Simulation summary

formula & space group & case & theory & result \\
\hline
alpha-AlAgO2 & - & - & DFT-r2SCAN & average electron effective mass 0.52 m₀ \\
Zr2HfS5Te & P1 & +2% equibiaxial strain in (001) & GLLB-SC & calculated direct gap Eg,dir 2.158 eV \\
HRhS2 & Pmn21 & -1.6% biaxial strain in the (010) plane & HSE06+D3 & maximum distance from Rh to its first-shell neighbors 2.361 Å; out-of-plane strain ε⊥ for the (010) orientation 1.972 % \\
In3Ga3P5As & P3m1 & -1% uniaxial strain along [1-100] & PET-MAD-S 1.6 (machine-learned potential) & energy difference ΔE with respect to the unstrained lattice 0.657 meV/atom; tension-positive uniaxial stress -0.943 GPa \\